* aqueous cleavage of the Si-H bond of Si-H at a corner of a ten-atom cage cut from silicon and capped with H, as on a (111) face (a cluster model of silicon) by F⁻ with NH4⁺, 3 further explicit waters, etchant at 1 mol/L, its parts already together, associative path: LC-ωPBE-D3(BJ)/SMD//B3LYP-D4 (remark: this method missed its lab check) Gibbs energy of activation at 25 °C taken as the largest increase from the reactants or any preceding minimum 140.6 kJ/mol, log10 of the reaction rate per bond in 1/s from the Eyring equation at 25 °C with the preassociated etchant complex at 1 M -11.8
* Si–N bond cleavage in the silicon nitride cluster model Si(NHSiH$_{3}$)(NH$_{2}$)$_{2}$-NHSiH$_{3}$ by HF with HCl in aqueous solution, 3 further explicit waters, etchant at 1 mol/L, its parts already together, associative path: PBE0-D3(BJ)/SMD//B3LYP-D4 (remark: this method missed its lab check; probably overstates the barrier, as another protonated group would leave first; ωB97M-V's Si-N barriers are far below those from measured etch rates) Gibbs energy of activation at 25 °C taken as the largest increase from the reactants or any preceding minimum 50.1 kJ/mol, log10 of the reaction rate per bond in 1/s from the Eyring equation at 25 °C with the preassociated etchant complex at 1 M 4.0
* breaking of the silicon-silicon bond in Si(SiH$_{3}$)(OH)$_{2}$-SiH$_{3}$ (a molecular model of silicon) by HF under aqueous conditions, 4 further explicit waters, etchant at 1 mol/L, associative path: PBE0-D3(BJ)/SMD//B3LYP-D4 (remark: this method missed its lab check) Gibbs energy of activation at 25 °C taken as the largest increase from the reactants or any preceding minimum 72.6 kJ/mol, log10 of the per-bond transition state theory rate in s⁻¹ at 25 °C in 1 M etchant 0.1
* the aqueous cleavage of the Ga-O bond of Ga(OH)2(H2O)-OGa(OH)2(H2O) (a cluster model of Ga2O3) by NH2OH (by its O), 3 further explicit waters, etchant at 1 mol/L, a path on which the metal first binds the new group: r2SCAN-D4/SMD//B3LYP-D4 (remark: this method missed its lab check; the metal has fewer neighbors than in many solids, so may react far more easily than its film; the metal may hold too few waters; ωB97M-V's barriers on metals are below measured ones; forms with a further bridge, which can be much lower, were left out) Gibbs energy of activation at 25 °C taken as the largest increase from the reactants or any preceding minimum 26.4 kJ/mol, log10 of the per-bond transition state theory rate in s⁻¹ at 25 °C in 1 M etchant 8.2